CaZn3Te4 [Pm] | r2SCAN+D3(BJ)-ATM | formation energy: -0.74 eV per atom